Simulation summary

Al1 Mo1 Ti1 [P63/mmc] was studied in DFT (r2SCAN), where its volume equals 15.6 Å³ per atom.
B1 Ru1 W1 [Pmma] was studied in DFT (r2SCAN), where its volume equals 11.6 Å³ per atom.